With optB88-vdW//rev-vdW-DF2, we obtain for the dissociation of adsorbed H2 into 2 H adatoms on Ir(111) at a Cp coverage of 1.2 nm⁻² (slab cell with a surface area of 1.61 nm²) (remark: the same calculation in rev-vdW-DF2 missed its lab check on clean surfaces' barriers; the saddle is mainly another motion than the bond's breaking; the clean surface's cell may differ in width; the clean surface's value is doubtful) a change in transition-state energy from the clean surface, with both energies relative to the gas of 0.07 eV.
Calculations on aqueous F⁻-induced Si–Si bond cleavage in SiH3–SiH3, a cluster model for silicon (plus 4 explicit H2O, etchant conc. 1 M, proceeding associatively) with LC-ωPBE-D3(BJ)/SMD//B3LYP-D4 (remark: this method missed its lab check) yield a Gibbs energy ΔG of the post-reactive complex relative to the reactants at infinite separation (25 °C) of -27.0 kJ mol⁻¹.
Calculations on a Zn atom (neighbours O at 1.91, 1.92, 2.06 and 2.06 Å; nearest metal Ga at 2.86 Å; 6.32 Å from the defect) at an O vacancy holding one H (charge 0; as H on metal; the missing O was bonded to 2 Ga and 2 Zn; nearest metals Ga at 1.8 Å, Zn at 1.8 Å, Zn at 2.5 Å, Ga at 2.6 Å and Zn at 3.3 Å) in amorphous indium gallium zinc oxide with an atomic ratio of In:Ga:Zn = 1:1:4 with LAK on r²SCAN geometries (remark: not checked against measurements; a learned potential made the glass; it may ionize in a larger cell; the isotropic part lacks core polarization; this form is never the stable one in HSE06) yield a zinc-67 isotropic hyperfine constant of 14.5 MHz, a zinc-67 principal hyperfine parameter A of smallest magnitude of 14.0 MHz, a zinc-67 principal hyperfine parameter A of intermediate magnitude of 14.2 MHz and a principal ⁶⁷Zn hyperfine coupling constant of largest magnitude of 15.4 MHz.
With HSE06-D3(BJ)//r²SCAN+rVV10, we obtain for the ligand transfer F* + NbCl5 → Cl* + NbFCl4, which hands Cl to a top Al atom (originally bonded to 5 F) on surface site with coordination number 5 on α-AlF3(01-12) (1.92 nm² slab cell) (remark: r2SCAN+rVV10 missed its lab check on barriers; no saddle was found; the ligand ends on another atom) a reaction barrier with respect to the adsorbed reactant of 1.79 eV.
Calculations on a nearest-neighbor B(C)–Mg(C) pair in cubic diamond (C) (defect charge +1, total spin 1, approximate point group C3v) with r²SCAN on HSE06 geometries yield a spin population summed over all B atoms of 0.00 electrons, a spin population summed over all C atoms of 1.89 electrons and a spin population summed over all Mg atoms of 0.11 electrons.
With rev-vdW-DF2, we obtain for the reaction AlH3(N(CH3)3)* → AlH2(N(CH3)3)* + H* on Mo(110) precovered with 10.7 F per nm² (1.12 nm² cell) (remark: the layer has a lower arrangement that the search missed; the layer rearranges into a higher form than its reference, and a lower one may exist) an aluminum-hydrogen distance in the activated complex (bond being broken) of 2.35 Å, an abs(ν_imag) at the TS, rigid slab of 285 cm-1, a net Bader charge on the adsorbate in the activated complex of 0.30 e and a ΔE_ZPE‡ for the forward reaction of -0.05 eV.
With r²SCAN+rVV10 with HSE06 band edges, we obtain for a Mn(Al) center in Al2SbAs in P-4m2 (chemically ordered alloy, growth conditions giving the lowest formation energy, Δμ(Mn) = -0.43 eV, Δμ(Al) = -0.3 eV with respect to elemental Mn and Al) (remark: the defect may not keep this charge in a larger cell; not checked against measurements) an E_f(q = +2, E_F = E_VBM) of 1.96 eV and an E_f(q = +1, E_F = E_VBM) of 1.36 eV.
With HSE06-D3(BJ)//r²SCAN+rVV10, we obtain for the reaction O-Al(iBu)2* + H → O-Al(iBu)* + isobutane (ligand's removal by a hydrogen atom; following O-H* + Al(iBu)3 → O-Al(iBu)2* + isobutane; the grafted Al is bonded to one O and one OH of the surface) on α-cristobalite SiO2(101) with 4.9 single silanols per nm² (1.63 nm² cell) a calculated E_LUMO − E_HOMO of the thin slab before the step (surface states counted) of 5.10 eV, an energy of the slab's highest occupied state with respect to vacuum prior to reaction of -6.52 eV, an E_LUMO − E_vac of the slab before reaction of -1.42 eV, a calculated gap between the highest occupied and lowest unoccupied levels of the thin slab at the transition state (surface states included) of 1.71 eV, a calculated gap between the highest occupied and lowest unoccupied levels of the reacted thin slab (surface states included, any gaseous product removed) of 2.44 eV and a vacuum-aligned highest occupied eigenvalue of the slab in the final state without any gas-phase product of -4.55 eV.
With PBE0-D3(BJ)//ωB97X-D3(BJ), we obtain for the gas-phase ligand exchange Ta((CH3)3CN)(N(CH3)2)3 + Al(CH3)3 → Ta((CH3)3CN)(N(CH3)2)2(CH3) + Al(N(CH3)2)(CH3)2 (remark: not checked against measurements; the saddle lies below the separated products) a ΔH‡(298 K) relative to separated reactants on the singlet surface of -26.1 kJ mol⁻¹.
With PBEsol ΔSCF on r²SCAN+rVV10 geometries, we obtain for an In atom (in C2H6In; bonded to 2 C, and to O of the surface) of reacted InMe3 (split into C2H7InO (with OH from the slab, with no bond to the surface) and CH3 (on Si)) on fully OH-functionalized Si(111), one OH per top-layer atom (0.87 nm⁻² coverage) (remark: its lab check passed, but had no case like this; an idealized termination; its calibration, in a metal, may not carry over; other products may be lower; less sure, as electrons probably drifted into a level that the hole pulls down) an In 3d5/2 binding energy (referenced to the vacuum level of the adsorbate-free surface, calibrated to one measured line) of 450.11 eV.
With r²SCAN+rVV10, we obtain for the band of the symmetric Si-C stretch of CH3 bonded to Ru and Si (one mode per cell) at the reacting site before the step SiMe3* → SiMe2* + Me* (earlier: SiMe3(NMe2) dissociates at its bond to NMe2) on pristine Ru(0001) slab (1.0 nm² per periodic cell) (remark: not checked against measurements) an out-of-plane IR intensity per cell of 1.1 km/mol.
With r2SCAN, we obtain for an O atom (bonded to 2 In and 2 Zn at 1.95 to 2.37 Å) in amorphous indium gallium zinc oxide with an atomic ratio of In:Ga:Zn = 1:2:1 (no defects, quench #8) (remark: such values missed their lab check; a learned potential made the glass) a C_Q(¹⁷O) of 4.11 MHz and a quadrupolar asymmetry parameter η_Q of 0.42.
With r²SCAN on HSE06 geometries, we obtain for a Mo(Al) center in alpha-Al2O3 (charge +2, spin 1/2, about C1 symmetry, nucleus: Mo with 6 O at 1.81 to 2.02 Å, part of the defect and with the most spin) (remark: transition-metal guests' couplings missed their lab check; the orbital term is left out, and may be large) an A_iso(⁹⁵Mo) of 82.3 MHz and an anisotropic ⁹⁵Mo hyperfine constant b (A∥ = a + 2b) of 33.3 MHz.
With LAK on r²SCAN geometries, we obtain for an In atom (bonded to 6 O; to 5 O without the defect; 3.60 Å from the defect) at interstitial H (charge -1; as H on metal; nearest metals Ga at 1.7 Å, In at 2.2 Å, In at 2.8 Å, Ga at 2.9 Å and Ga at 3.1 Å) in amorphous oxide of In and Ga in the atomic ratio 2:1 (remark: such values missed their lab check, which had only other elements; a learned potential made the glass; the structure isn't a minimum in HSE06; usually not the lowest form at this charge) a ¹¹⁵In NMR quadrupolar coupling parameter C_Q of -170 MHz.
Calculations on Cl on O's site next to interstitial H in monoclinic ZrO2 in P21/c (charge -1, at a 3-fold site of O, C1 symmetry) with HSE06 at r²SCAN's lattice yield a minimum H-Zr bond distance at the defect in the 72-site cell with one k-point of 1.944 Å.
Calculations on the gas-phase ion-pair formation e⁻ + CrCp(CO)(NO) → CrCp(NO)⁻ + CO⁺ + e⁻ with ωB97M-V//ωB97X-D3(BJ) (remark: not checked against measurements; spin-contaminated) yield a thermodynamic threshold energy at 0 K of 14.03 eV.
With r2SCAN, we obtain for an O atom (bonded to 2 In and 2 Zn at 2.10 to 2.20 Å) in amorphous oxide of In and Zn in the atomic ratio 1:3 (no defects, quench #5) (remark: such values missed their lab check; a learned potential made the glass) a C_Q(¹⁷O) of 3.28 MHz and a quadrupolar asymmetry parameter η_Q of 0.71.
With optB86b-vdW on r²SCAN geometries, we obtain for solute K atoms in Ni2Al3 in P-3m1 (Δμ_i ≤ 0 and vacancy E_f ≥ 0 as the only bounds on the rich limits, no limits from other compounds) (remark: the same calculation in r2SCAN missed its lab check; this route is in doubt) an activation energy for Ni-vacancy-mediated diffusion at equilibrium under Ni-rich conditions, referenced to the most stable site of 4.83 eV, an equilibrium E_a for Al-vacancy-assisted diffusion from the ground-state site, Ni-rich of 1.87 eV, an equilibrium E_a for Ni-vacancy-assisted diffusion from the ground-state site, Al-rich of 0.95 eV and an activation energy for Al-vacancy-mediated diffusion at equilibrium under Al-rich conditions, referenced to the most stable site of 3.14 eV.
Calculations on O2 adsorbed on the Al-terminated NiAl(100) surface with detailed balance with unit sticking on RPBE//rev-vdW-DF2 (remark: the same calculation in rev-vdW-DF2 missed its lab check on binding energies; some starts fell apart, so it may be short-lived) yield a base-10 logarithm of the desorption rate constant in s⁻¹ at 200 °C of -18.3, a base-10 logarithm of the desorption rate constant in s⁻¹ at 300 °C of -12.3 and a base-10 logarithm of the desorption rate constant in s⁻¹ at 400 °C of -8.2.
Calculations on the O vacancy at the threading mixed (a+c) dislocation in ZnO in P63mc (Burgers vector 1/3⟨11-23⟩, line along [0001], glide plane (1-100), lowest core structure found, one defect per 10.4 Å of line) with HSE06 on r²SCAN geometries (remark: the same calculation in r2SCAN missed its lab check in Si; may not be converged with the cell's size) yield a binding energy to the dislocation in charge state +2 (positive = attractive) of 2.02 eV and a binding energy to the dislocation in charge state 0 (positive = attractive) of 0.90 eV.
Calculations on Be on Ga's site next to a vacancy of N in wurtzite GaN in P63mc (charge 0, atom: N with 1 Be at 1.70 Å and 3 Ga at 1.95 to 1.97 Å, 1.7 Å from the defect) with r2SCAN (remark: the vacancy's electrons may be shared out unevenly) yield a N Bader charge q (ground state) of -1.80 e and a change in N Bader charge relative to the perfect crystal of -0.19 e.
Calculations on a Hg(Ti) center in tetragonal SrTiO3 in I4/mcm (charge -1, spin 1/2, about C1 symmetry, nucleus: Ti with 6 O at 1.87 to 2.08 Å, 3.93 Å from the atom with the most spin) with HSE06 (remark: this charge is never the stable one; some of the distortion may be the host's own) yield a PAW-sphere p spin population of the atom of 0.005 electrons and a N_d↑ − N_d↓ in the atom's PAW sphere of 0.011 electrons.
Calculations on the reaction Ga* + 3 F* + NH3(g) → GaF3(NH3)(g) at the added Ga atom (originally bonded to 6 F) on GaF3 (01-12) with one GaF3 unit added (2.01 nm² slab cell) with HSE06-D3(BJ)//r²SCAN+rVV10 (remark: not checked against measurements) yield an overall ΔE per removed atom of 0.83 eV.
With r2SCAN, we obtain for Mg-doped layered hexagonal BeO (4.17% of cation sites, layers held flat) (zero external stress, random alloy modelled by one Be46Mg2O48 SQS) (remark: the same calculation in HSE06 missed its lab check) a calculated bandgap (counting any defect levels) of 6.44 eV.